DFT results

HSE06 (partly with r2SCAN force constants) + T-matrix and Boltzmann transport predicts that In-site W in IGZO in R3m, no. 160 (orientationally averaged, ordered configuration, 1×10²⁰ cm⁻³ defects in the +3 charge state, without scattering by free carriers) (remark: the same calculation in r2SCAN missed its lab check on dopants that give free carriers; the defect's scattering is probably a little low; the change in the bonds probably reaches beyond the atoms calculated; the real, disordered material conducts heat much less well) has a lattice thermal conductivity κL at 300 K including only the force-constant perturbation of the defect of 16.4 W m⁻¹ K⁻¹.
LAK on r2SCAN geometries predicts that a Zn atom (bonded to 4 O; 3.93 Å from the defect) at an O vacancy holding two H (charge 0; as two H on metals; the missing O was bonded to 4 In; nearest metals In at 2.3 Å, In at 2.6 Å, In at 2.6 Å, In at 2.8 Å and Zn at 3.0 Å) in amorphous In-Zn oxide (In:Zn = 1:2) (remark: such values missed their lab check; a learned potential made the glass) has a ⁶⁷Zn quadrupole coupling C_Q (eQV_zz/h) of 22.7 MHz.
LAK on r2SCAN geometries gives Si3Ge (P-4m2) with P on 1.56% of the Ge sites (1.9×10²⁰ cm⁻³) (ordered alloy, periodic array of neutral dopants, at the undoped r2SCAN lattice, no spin-orbit coupling) (remark: the same calculation in HSE06 missed its lab check; the sampled k-points may miss some valleys) an optical mass of the pristine host at the same free-electron density with compensating jellium of 0.444 mₑ and a bare free-carrier plasmon energy of the impurity-free host with the same number of added electrons in jellium of 0.765 eV.
RPBE gives the (41-54) twin boundary in WC-type MoP (remark: not checked against measurements) an ideal work of separation of 2.19 J/m².
ωB97M-V//PBE0-D3(BJ) gives the gas-phase reaction InCl2(OEt) → InCl(OEt) + Cl (remark: not checked against measurements) a reaction enthalpy for bond cleavage at 298 K of 367.3 kJ mol⁻¹, a ΔG (298 K, 1 bar) of 327 kJ mol⁻¹, a ΔG (500 K, 1 bar) of 299 kJ mol⁻¹ and a ΔG (700 K, 1 bar) of 270 kJ mol⁻¹.
PBE0-D3(BJ) gives the gas-phase reaction Zn(acac)2(NH3) → Zn(acac)2 + NH3 (acac: acetylacetonato) (remark: not checked against measurements) a reaction enthalpy for bond cleavage at 298 K of 31.6 kJ mol⁻¹ and a molar reaction entropy Δ_rS_m at 298 K and 1 bar of 108 J/(mol K).
PBE0-D3(BJ)//ωB97X-D3(BJ) gives the gas-phase reaction HfCp2Cl2 + Si(OH)3(Si(OH)3) → Hf(Si(OH)3)Cp2Cl + SiCl(OH)3 (second reactant: a molecular model of an oxygen vacancy, which is an Si-Si bond; surface modeled: silica) (remark: not checked against measurements; another of the model's groups binds in the highest saddle, which may lie too low) an activation enthalpy ΔH‡ at 298 K for the singlet pathway from isolated reactants of 110.3 kJ mol⁻¹.
r2SCAN meta-GGA predicts that Be on Al's site in α-Al2O3 in R-3c (charge -1, atom: Al with 6 O at 1.87 to 1.95 Å, 3.1 Å from the defect) has a ground-state Bader charge of Al of 2.52 e and a defect-induced change in the Bader charge on aluminum of 0.01 e.
HSE06 on r2SCAN geometries predicts that an O atom (bonded to 3 In; to 4 In without the defect; 2.93 Å from the defect) at an O vacancy holding one H (charge +1; as H on metal; the missing O was bonded to 2 In and 1 Ga; nearest metals In at 2.0 Å, In at 2.2 Å, Ga at 2.9 Å, In at 3.3 Å and In at 3.9 Å) in In-Ga-Zn oxide (amorphous, 4:1:1 metal atomic ratio) (remark: such values missed their lab check; a learned potential made the glass; includes a lasting rearrangement of the glass) has a NQCC C_Q for ¹⁷O of 4.07 MHz.
PBEsol on r2SCAN+rVV10 geometries predicts that a free-standing Hf₀.₅Zr₀.₅O₂ slab (parent phase: tetragonal P42/nmc, orientation: (110), cation layers: 6) (-1.5% equibiaxial strain, adsorbate-free, plane-by-plane Hf/Zr alternation, hkl relative to a 3.6 × 3.6 × 5.2 Å cell) (remark: not checked against measurements) has a ΔE_bulk of the parent crystal at the same strain vs. the strain-free m-phase (P21/c) of 122.4 meV per cation.
scalar-relativistic PBE0 gives a free pair of neutral scandium and krypton atoms (most stable electronic state found, E = 0 for the dissociated atoms) (remark: not checked against measurements) an E_int at R = 1.2 Å of 63.85 eV, an E_int at R = 1.3 Å of 44.21 eV, an E_int at R = 1.4 Å of 30.91 eV, an E_int at R = 1.5 Å of 21.69 eV, an E_int at R = 1.6 Å of 15.22 eV and an E_int at R = 1.8 Å of 7.461 eV.
r2SCAN meta-GGA predicts that polar orthorhombic HfO₂ (space group 29) with a cation-site Sn fraction of 18.8% (stress-free, one Hf₂₆Sn₆O₆₄ SQS, monodomain, 1 = long axis, 3 = polarization direction with fluorite as the nonpolar reference) (remark: not checked against measurements) has a C11 of 186 GPa, a C22 of 378 GPa, a C33 of 358 GPa, a C23 of 106 GPa, a C13 of 15 GPa and a C12 of 74 GPa.
ωB97M-V//ωB97X-D3(BJ) predicts that the gas-phase dissociative ionization e⁻ + Mo(iPrCp)2H2 → Mo(iPrCp)2H⁺ (rearranged) + H + 2 e⁻ (remark: not checked against measurements; a ground state's spin is unsure) has a thermochemical threshold Eth(0 K) of 8.58 eV.
rev-vdW-DF2 predicts that SiCl/W(110) (simulation cell of 1.14 nm² in the surface plane) has an adlayer energy of formation normalized per adsorbate, 0.9 adsorbates per nm², reference gases SiH₄, HCl and H₂ of -2.58 eV, an adlayer energy of formation normalized per adsorbate, 3.5 adsorbates per nm², reference gases SiH₄, HCl and H₂ of -2.66 eV, an adlayer energy of formation normalized per adsorbate, 5.3 adsorbates per nm², reference gases SiH₄, HCl and H₂ of -2.60 eV, an adlayer energy of formation normalized per adsorbate, 7.0 adsorbates per nm², reference gases SiH₄, HCl and H₂ of -2.56 eV, an adlayer energy of formation normalized per adsorbate, 8.8 adsorbates per nm², reference gases SiH₄, HCl and H₂ of -2.38 eV and an adlayer energy of formation normalized per adsorbate, 10.5 adsorbates per nm², reference gases SiH₄, HCl and H₂ of -2.23 eV.
ωB97X-D3(BJ) gives the formation of BCl₂SiCl₃ from BCl₃ and SiCl₂ via gas-phase insertion a B–Cl distance in the product (broken bond) of 3.29 angstrom, a Mayer bond order of the broken B-Cl bond in the product of 0.03, a d(B–Si) of the new bond in the product of 2.01 angstrom, a Mayer bond index for the B-Si bond formed in the product of 0.90, a d(Si–Cl) of the new bond in the product of 2.03 angstrom and a Mayer bond index for the Si-Cl bond formed in the product of 1.21.
RPBE//rev-vdW-DF2 gives the dissociation of adsorbed Ti(CH₃NCH₂) into adsorbed Ti and adsorbed CH₃NCH₂ on the mixed Si/Ti-terminated Ti₅Si₃(0001) surface (remark: this method puts whole depositions too far uphill; its magnetic state may differ from rev-vdW-DF2's; the program warned about an electronic state) a reaction energy at infinite separation of the adsorbed species of 0.44 eV.
r2SCAN+rVV10//rev-vdW-DF2 predicts that the surface step MoCl₄* + Si* → MoCl₃* + SiCl* on an Mo(110) slab carrying 10.7 preadsorbed Si atoms per nm² (simulation cell of 1.12 nm² in the surface plane) (remark: the same calculation in rev-vdW-DF2 missed its lab check on clean surfaces' barriers; an adsorbed state may be short-lived; the saddle has no imaginary mode on a rigid slab; the surface itself rearranges; a lower minimum lies just before the saddle) has an ETS − EIS, with the reactants adsorbed separately as the initial state of 0.23 eV.
r2SCAN+rVV10 predicts that the removal of one surface atom as Cu(g) on O/Cu(100) with 1.0 O atoms nm⁻² adsorbed on the originally clean surface (lateral cell area of 1.01 nm²) (remark: not checked against measurements; an upper bound) has a ΔE_removal at the most favorable site found, with any ligands drawn from the surface of 4.79 eV.
r2SCAN+rVV10 gives layered hexagonal GaN co-doped with 8.33 cat% Zn and 8.33 cat% Si, held flat (0 GPa, Ga₄₀Zn₄Si₄N₄₈ quasirandom supercell, single configuration) an average effective coordination number of N of 3.6 and a d_mean(N), bond length of 1.928 angstrom.
RPBE gives Si substituting for Al at the coincidence interface of NiAl(110) with Si-terminated 3C-SiC(111) (solute coverage 1 atom per 1.16 nm², 10:14 coincidence cell, 10.9° rotation, SiC strained 1.4% and -0.6%) (remark: not checked against measurements; an idealized interface, with no sites tried inside the SiC) an E_seg at the most stable segregation site, relative to a substitutional site in bulk NiAl (negative if bound) of -0.46 eV.
optB88-vdW//rev-vdW-DF2 predicts that the reaction Ni(iPr-amd)* → Ni* + iPr-amd* on Ni/Si-terminated NiSi(111) (iPr-amd: N,N'-diisopropylacetamidinate) (remark: this method puts whole depositions too far uphill) has a reaction energy at infinite separation of the adsorbed species of -0.05 eV.
ωB97M-V//ωB97X-D3(BJ) gives the fragmentation of gaseous ReS₂⁺ to ReS⁺ and a neutral S atom (remark: not checked against measurements; a ground state's spin is unsure) an energy of dissociation at 0 K of 4.49 eV.
optB88-vdW//rev-vdW-DF2 predicts that the loss of one F atom from adsorbed Al(C₂H₅)₂F to the Al/Ir-terminated IrAl(110) surface, leaving Al(C₂H₅)₂* and F* (remark: this method puts whole depositions too far uphill) has a reaction energy at infinite separation of the adsorbed species of 0.95 eV.
rev-vdW-DF2 predicts that surface decomposition of SiBr₃I* to SiBr₂I* + Br* on the Si termination of tetragonal-phase MoSi₂(112) (remark: this method missed its lab check) has an ETS relative to the gas-phase reactant of -0.91 eV.